DFT results

1. wolframite NbInO4, substitutional molybdenum impurity at the indium site (MoIn), sublattice concentration 1/4: B3PW91 computed gap between filled and empty levels 2.443 eV, net spin moment of the cell 3 μB, largest spin moment on one atom 2.456 μB